First-principles data

When B-Nb2O5 is calculated with PBEsol, the calculated bandgap energy is 2.59 eV. As measured, Nb2O5 (phase not stated) has a band gap of 3.4 eV (n-type).
We ran r2SCAN on trigonal HgZn2S2Se(11-20) surface [P3m1] (9.9 Å thick layer) and found that its calculated bandgap energy is 1.70 eV.
When orthorhombic Au-Ag-Cu compound Au6Ag5Cu(001) surface [Immm] (18.2 Å thick layer) is calculated with HSE12s, the calculated bandgap energy is 0.00 eV.
We ran HSE06 on orthorhombic SnS (tin sulfide) [P212121] and found that its calculated bandgap energy is 1.80 eV. In the lab, SnS (Pnma) shows a band gap of 1.09 eV (300 K, indirect).
When Cs2UO4 [I4/mmm] is calculated with PBEsol+U, the calculated bandgap energy is 2.59 eV.
When tetragonal Sr-Rh-Zn compound SrRhZn(100) surface [P4/nmm] (9.0 Å thick layer) is calculated with HSE06, the calculated bandgap energy is 0.00 eV.
When the (001) surface of YCu4P2 [P42/mnm] (5.6 Å film) is calculated with HISS, the calculated bandgap energy is 0.00 eV.
We ran HSE06 on tetragonal Zr2Si (zirconium silicide) [I4/mmm] and found that its calculated bandgap energy is 0.00 eV. In the lab, Zr2Si (tetragonal, I4/mcm) shows a band gap of 0 eV (metallic, no gap).
We ran HSE06 on orthorhombic EuNiSi2 (europium nickel silicide) [Cmcm] (remark: not the ground state) and found that its calculated bandgap energy is 0.00 eV.
We ran LDA on In5As4Sb [I-4] and found that its calculated bandgap energy is 0.00 eV.
When monoclinic KAuC2 (potassium gold carbide) [C2/m] is calculated with HSE06, the calculated bandgap energy is 2.90 eV.
When α-Gd2S3(001) surface (7.5 Å thick layer) is calculated with HSE12, the calculated bandgap energy is 2.71 eV. Experimentally, bulk Gd2S3 (phase not stated) has a band gap of 2.55 eV.
When monoclinic Au-Ag-Cd compound Au4Ag2Cd3 [C2/m] is calculated with BEEF-vdW, the calculated bandgap energy is 0.00 eV.
When orthorhombic K2AgAuSe2 (potassium silver gold selenide) [Amm2] is calculated with LDA, the calculated bandgap energy is 0.00 eV.
When a thin (100)-oriented layer of Mn-Pt-Zn compound Mn2Pt5Zn (≈8-Å-thick layer, film plane {110} in the underlying cubic frame, outermost Mn exchanged for Fe) is calculated with HSE06, the calculated bandgap energy is 0.00 eV.
We ran HSE06 on monoclinic AgIBr2(100) surface [C2/m] (3.7 Å thick layer) and found that its calculated bandgap energy is 1.98 eV.
We ran r2SCAN on Y3Sc2AlN6 [C2/m] and found that its calculated bandgap energy is 0.62 eV.
When Pd4Au5 [I4/mmm] is calculated with r2SCAN+D3(BJ)-ATM, the calculated bandgap energy is 0.00 eV.
When tetragonal Rh-Ni-Ga compound Rh3NiGa2(110) surface [P4/mmm] (8.4 Å thick layer) is calculated with HSE06, the calculated bandgap energy is 0.00 eV.
When orthorhombic Ag-Cu compound Ag5Cu(010) surface [Amm2] (8.4 Å thick layer) is calculated with HSE12, the calculated bandgap energy is 0.00 eV.
When orthorhombic Mg-Ir-Al compound Mg2Ir2Al(100) surface [Immm] (7.8 Å thick layer) is calculated with r2SCAN, the calculated bandgap energy is 0.00 eV.
We ran PBEsol+DMFT on the (010) face of orthorhombic PdNiTe (palladium nickel telluride) [Pnma] (3.7 Å thick layer) and found that its calculated bandgap energy is 0.00 eV.
We ran HISS on KSnF3 [R-3] and found that its calculated bandgap energy is 5.35 eV.
We ran MS1 on orthorhombic V-Ir compound V5Ir [Cmmm] and found that its calculated bandgap energy is 0.00 eV.